First-principles data

* GeZnSSe [P-6m2]: rev-vdW-DF2 volume 26 Å³/atom
* RbNaH2 [P4/mmm]: DFT-r2SCAN electron effective mass 0.50 m_e
* GePd₄Pt₂Si₂ [Amm2, no. 38], -0.8% uniaxial strain along [001]: SevenNet-l3i5 (machine-learned potential) volume 15 Å³/atom
* KRbInAgCl6 [F-43m]: PBEsol+D3 calculated smallest direct gap 0.947 eV
* GeO₈W₃ [Pmmm, no. 47], on the lattice of Sn3GeO8: r²SCAN+rVV10 density of states within about 0.4 eV of the Fermi level 0.606 states/eV per atom
* SSeZr, two-dimensional crystal: DFT-PBEsol formation energy -1.3 eV/atom
* GeSn₃ [C2/m, no. 12]: SevenNet-0 (machine-learned potential) (remark: doubtful: it relaxed to a cell whose proportions differ from the given one's by over 8%) volume 27 Å³/atom
* In3AlN4 [Pc], +1% biaxial strain in the (001) plane: DFT-r2SCAN lattice constant a 5.609 Å, lattice constant b 6.960 Å, lattice constant c 5.866 Å, density 6.199 g/cm³, mean distance to the nearest neighbour 2.027 Å, shortest distance from In to its first shell of neighbours 2.127 Å
* Cu₃LiO₈ [Amm2, no. 38]: DFT-r2SCAN density of states within about 0.4 eV of the Fermi level 0.605 states/eV per atom
* TiMoH [Cm], -2.4% biaxial strain in the (100) plane, other dimensions held: DFT-PBE mean distance to the nearest neighbour 1.829 Å, shortest distance from Ti to its first shell of neighbours 1.856 Å, longest distance from Ti to its first shell of neighbours 1.856 Å
* TiSi (titanium monosilicide) [Cmmm, no. 65]: PBEsol+SOC density of states within about 0.2 eV of the Fermi level 0.536 states/eV per atom
* Al₂Ga₃InP₆ [Pm, no. 6], +0.5% uniaxial strain along [010]: DFT-PBE volume 22 Å³/atom
* Si₅Sn₃ [R3m, no. 160]: DFT-PBE (remark: doubtful) density of states within about 0.2 eV of the Fermi level 0.030 states/eV per atom
* AlO₆Pb₂Ta [P4/mmm, no. 123]: DFT (LDA) (remark: doubtful) mean electronic relative permittivity 6.741
* As₂Cd₂Sr [P-3m1, no. 164]: LDA (VWN) (remark: doubtful: the gap is so narrow that the bands may be crossed or inverted) calculated smallest direct gap 0.077 eV
* 4H-germanium carbide, started as P63mc: r²SCAN+rVV10 volume 12 Å³/atom
* Ir₃La [R-3m, no. 166], -0.8% biaxial strain in the (0001) plane: DFT-PBE (remark: doubtful: the average over energy may be far from the value at the Fermi level itself, and can even change the other way) density of states within about 0.4 eV of the Fermi level 0.861 states/eV per atom
* CdFeMnPb [P4mm, no. 99]: SevenNet-l3i5 (machine-learned potential) volume 18 Å³/atom
* La2Tl [P63/mmc]: LAK calculated band gap 0.0 eV
* HfTiNb2Si4 [Pm], +1.5% biaxial strain in the (100) plane: DFT-PBEsol density of states within about 0.2 eV of the Fermi level 0.512 states/eV per atom, energy relative to the unstrained cell 6.927 meV/atom, mean in-plane stress, positive in tension 4.892 GPa
* FeMgO₂ [R-3m, no. 166], -1.6% biaxial strain in the (0001) plane: DFT-PBE density of states within about 0.2 eV of the Fermi level 0.380 states/eV per atom, mean Fermi velocity 2.018 10⁵ m/s, spin polarisation near the Fermi level -100 %, largest spin moment on one atom 3.548 μB
* ScInO3 [P63/mmc]: DFT (LDA) volume 12 Å³/atom
* hcp elemental cadmium, +2% biaxial strain in the (0001) plane, other dimensions held: MACE-MPA-0 (machine-learned potential) lowest optical phonon at the zone centre (negative if imaginary) 28.60 cm⁻¹
* layered lithium cobalt dioxide, +1% biaxial strain in the (0001) plane: DFT-HSE06 calculated band gap 4.0 eV
* clinopyroxene MgGeO3 [C2/c], at 3 GPa: TPSS electron effective mass 0.34 m_e
* AgO₃W [Pm-3m, no. 221]: DFT-PBEsol (remark: without LO-TO splitting) highest zone-center phonon 641 cm-1
* CLiO₂ [P2₁/c, no. 14]: LAK hole mass (harmonic mean over directions) 1.760 m_e
* BiLi₆Sb [R-3m, no. 166], -0.5% biaxial strain in the (0001) plane: DFT-PBE calculated band gap 0.5 eV
* Ga₂HgO₆Pb₂ [R-3m, no. 166]: DFT-PBEsol density 7.664 g/cm³, mean distance to the nearest neighbour 1.938 Å, lattice constant a 5.920 Å, lattice constant c 18.21 Å, mean distance from the Pb site to its 3 nearest neighbours 2.340 Å
* Ca5Cr2Hg [Ibam]: DFT-PBE formation energy 0.1 eV/atom
* NbSSe, sheet, +1% biaxial strain in its plane: DFT-PBEsol density of states within about 0.2 eV of the Fermi level 0.911 states/eV per atom, energy relative to the unstrained cell 2.411 meV/atom, mean in-plane stress, positive in tension 1.327 N/m
* Ba₂O₉SrZr₃ [P-3m1, no. 164]: MACE-MPA-0 (machine-learned potential) volume 15 Å³/atom